PBEsol on HSE06 geometries predicts that Na_{Al} in corundum (Al2O3) (charge -1, spin 1/2, about C1 symmetry, nucleus: Na with 6 O at 2.04 to 2.25 Å, part of the defect, 2.1 Å from the atom with the most spin) has an e²qQ/h for ²³Na of 4.61 MHz and a local spin population from Voronoi analysis of 0.011 electrons.
r²SCAN on HSE06 geometries predicts that Na on Mg's site in MgO in Fm-3m (charge 0, spin 1/2, about Cs symmetry, nucleus: Na with 6 O at 2.17 to 2.23 Å, part of the defect, 2.23 Å from the atom with the most spin) (remark: HSE06, which gave the structure, may spread the hole too far; its structure isn't quite that of the measured centre) has an e²qQ/h for ²³Na of 0.88 MHz and a local spin population from Voronoi analysis of 0.002 electrons.
r²SCAN on HSE06 geometries gives the Na_{i}–C_{Si} pair in alpha-quartz SiO2 in P3_221 (charge 0, spin 1/2, about C1 symmetry, nucleus: Na with 6 O at 2.10 to 2.77 Å, part of the defect, 2.91 Å from the atom with the most spin) an e²qQ/h for ²³Na of -6.41 MHz and a local spin population from Voronoi analysis of 0.005 electrons.